Crystal & Space group & System & Functional & Remark & Result & measured \\
\hline
hcp Pb & P6$_{3}$/mmc, #194 & - & PBE & - & density of states within about 0.2 eV of the Fermi level 0.536 states/eV per atom & - \\
tetragonal Ti$_{4}$AgCu(110) slab & P4/mmm, #123 & film 8.2 angstroms in thickness & optB88-vdW & - & work function 4.08 eV & - \\
L12 Fe3Ni & Pm-3m & (111) surface, 4.1 Å film & PBEsol & - & mean distance to the nearest neighbour 2.457 Å; distance between the film's outermost nuclei 2.119 Å; shortest distance between two atoms 2.455 Å & - \\
HfMo & Cmmm & (010) surface, 9.8 Å film & PBE & - & surface energy 1.59 J/m2 & - \\
orthorhombic In$_{2}$Ga$_{2}$SbP$_{3}$ & Cmm2, #35 & - & r2SCAN & - & formation energy -0.32 eV/atom & - \\
TiGeSi & Fdd2 & - & LDA & - & lattice constant a 4.847 Å; lattice constant b 8.556 Å; lattice constant c 8.294 Å; density 5.737 g/cm³; mean distance to the nearest neighbour 2.551 Å; shortest distance between two atoms 2.549 Å & - \\
TiN(110) slab & - & film 7.4 angstroms in thickness & revPBE & - & density of states within about 0.2 eV of the Fermi level 0.501 states/eV per atom & - \\
hcp Pd(0001) slab & - & film 18.5 angstroms in thickness & PBE & - & work function 5.30 eV & Pd (fcc, Fm-3m): work function = 5.12 eV \\
SnSiO4 & P-421m & - & r2SCAN & - & calculated band gap 2.91 eV & - \\
delta-WN & - & - & PBEsol & - & density of states within about 0.2 eV of the Fermi level 0.524 states/eV per atom; mean Fermi velocity 6.976 10⁵ m/s & - \\
Fe2SeTe & P-6m2 & - & PBE & - & formation energy 0.04 eV/atom & - \\
MoSSe & - & Bi$_\text{Mo}$ defect (next to 4 S and 2 Se) in a sheet, 8.33% Bi doping & r2SCAN & - & height between the outermost atoms 3.381 Å; mean distance from the doped site to its 6 nearest neighbours 2.754 Å; change in area per atom 5.042 % & - \\
trigonal Sn$_{3}$GeSe$_{8}$ & P-3m1, #164 & vanadium dopant on a Sn site (site 1 of 2), 1/9 substitution & optB88-vdW+U & doubtful: the moment doesn't fit the electron count, so bands are partly filled on this k-mesh & net spin moment of the cell 1.788 μB; largest spin moment on one atom 1.887 μB & - \\
NiSi & - & thin film exposing the (100) face, thickness ~10 Å, Ge replacing the outermost Si atoms & PBEsol & - & work function 4.73 eV & - \\
hexagonal HfC & P6$_{3}$mc, #186 & N$_\text{C}$ defect (site 2 of 2), 1/16 substitution & PBE & - & lattice constant a 3.657 Å; lattice constant c 10.82 Å; mean distance from the doped site to its 4 nearest neighbours 2.166 Å; change in volume per atom -0.727 % & - \\
WMoSe4 & Pmmn & sheet, 3 layers & PBEsol & - & ionization energy 4.92 eV & - \\
CuAgBr2 & P-4m2 & - & PBEsol & - & lattice constant a 4.047 Å; lattice constant c 6.115 Å & - \\
tetragonal MoCrB$_{2}$(110) slab & I4$_{1}$md, #109 & film 6.4 angstroms in thickness & WC & doubtful: it includes the strain energy of another functional's geometry & surface energy 3.18 J/m2 & - \\
orthorhombic AgCuS(010) slab & Cmcm, #63 & film 6.8 angstroms in thickness & PBE+D3(BJ) & - & electron affinity 4.19 eV & - \\
tetragonal LuCu$_{5}$ & I-4m2, #119 & -2% biaxial strain in the (001) plane & WC & - & density of states within about 0.4 eV of the Fermi level 0.461 states/eV per atom & - \\
marcasite-type OsAs$_{2}$ & - & Co$_\text{Os}$ defect, 1-in-8 doping, with +0.5% equibiaxial strain parallel to (010) & PBEsol & - & lattice constant a 5.455 Å; lattice constant b 6.143 Å; lattice constant c 3.025 Å; mean distance from the doped site to its 6 nearest neighbours 2.412 Å; change in volume per atom -0.621 % & - \\
monoclinic Sc$_{5}$InN$_{6}$(100) slab & C2/m, #12 & film 14.3 angstroms in thickness & PBEsol & doubtful: the gap is so narrow that the bands may be crossed or inverted & calculated band gap 0.14 eV & - \\
orthorhombic Mg$_{3}$CdH$_{6}$F$_{2}$ & Amm2, #38 & - & SevenNet-0 (machine-learned potential) & - & bulk modulus 37 GPa & - \\
trigonal B$_{2}$AsSb(11-20) slab & P3m1, #156 & film 7.1 angstroms in thickness & PBEsol+D3(BJ) & - & electron affinity 4.18 eV & - \\
Sc2YInAl2N6 & P1 & C substituting for N (site 2 of 6), 16.7% C & HSE03 & doubtful & net spin moment of the cell 0.333 μB; largest spin moment on one atom 0.104 μB & - \\
rhombohedral Sb$_{2}$Se$_{2}$Te & R-3m, #166 & free-standing 2D crystal, 1L nanosheet & r2SCAN+D3(BJ) & - & formation energy -0.14 eV/atom & - \\
PtNiSi2 & Pmn21 & (100) surface, 5.3 Å film & PET-OMat-S (machine-learned potential) & - & surface energy 1.46 J/m2 & - \\
rhombohedral ZnSnN$_{2}$(11-20) slab & R3m, #160 & film 5.1 angstroms in thickness & PBE & - & ionization energy 5.25 eV & - \\
monoclinic HfZrCl$_{8}$ & P2, #3 & - & PBE+D3(BJ) & - & static dielectric constant 5.9 & - \\
VSi$_{2}$ & - & thin film exposing the (0001) face, with a thickness of about 8 Å & PW91 & - & net magnetic moment 0.21 μB/atom & - \\
trigonal GeSSe & P3m1, #156 & free-standing 2D crystal, layer count 4 & PBE+D3(BJ) & doubtful & work function 5.51 eV & - \\
Ba2SnPbHf4O12 & Pmm2 & - & PBE & - & formation energy -2.96 eV/atom & - \\